First-principles data

Q: What does DFT (LDA) give for Mg₂HfZrO₆ (P4/mmm)?
A: The m_e* is 0.24 m_e.

Task: estimate the DFT-r2SCAN result for ZnSiP₂ (P4/mmm) (remark: doubtful).
Answer: ⟨v_F⟩ 10.27 10⁵ m/s